Computed values

SCAN gives Cd₅MgSe₃Te₃ (Pm) a directional harmonic mean hole mass ⟨1/mh*⟩⁻¹ of 0.243 m₀. r2SCAN+rVV10 predicts that Ir₂YGe₂ (P4/nmm) has a ΔEf of -0.8 eV/atom. SevenNet-l3i5 (machine-learned potential) predicts that Sn₃Pd₁₂Cr (P4/mmm) has a ΔEf of -0.4 eV/atom. TASK gives C₂Cl₄N₃P (Cmcm) a calculated electronic band gap of 4.5 eV.